First-principles data

| compound | space group | functional | result |
|---|---|---|---|
| β-diniobium carbide | - | optB88-vdW | density of electronic states g(E) within roughly 0.4 eV on either side of the Fermi level 0.519 states/eV per atom |
| Ag3CuAl2 | Pm | DFT-HSE06 | density of electronic states g(E) within roughly 0.2 eV on either side of the Fermi level 0.191 states/eV per atom |